Computed values

PBEsol gives Ni5Cu3In4 in P3m1 (+1% uniaxial strain along [0001]) a length of lattice vector a of 4.229 angstrom, a lattice parameter c of 10.68 angstrom, a mass density of 9.473 g/cc, an average distance from each atom to its closest neighbor of 2.569 angstrom, a distance from nickel to the closest atom in its first coordination shell of 2.545 angstrom and a largest Ni–ligand distance in the first coordination shell of 3.074 angstrom.

PBE gives Sn2CO6 in C222 (at 12 GPa) (remark: doubtful) a hole eff. mass (directional harmonic avg.) of 3.863 m_0.

PBE+U predicts that orthorhombic Co10GdMo2 in Immm has a length of lattice vector a of 4.678 angstrom, a b of 8.437 angstrom and a lattice parameter c of 8.448 angstrom.

PBEsol gives a two-dimensional (2D) nanosheet of BiCdSbTe4 an ionization potential of 4.99 eV.